DFT results

crystal  space group  method  result
Ca2Rh3Si  P63/mmc  r2SCAN  interband ε<sub>2</sub> at 3 eV 11; interband ε<sub>2</sub> at 5 eV 4.8
Mn<sub>4</sub>PdS<sub>8</sub>  C2/m  r2SCAN  11 component of the elastic stiffness tensor in Voigt notation 103 GPa; 12 component of the elastic stiffness tensor in Voigt notation 33.6 GPa; 13 component of the elastic stiffness tensor in Voigt notation 30.5 GPa; 22 component of the elastic stiffness tensor in Voigt notation 126 GPa; 23 component of the elastic stiffness tensor in Voigt notation 38.8 GPa; 33 component of the elastic stiffness tensor in Voigt notation 74.6 GPa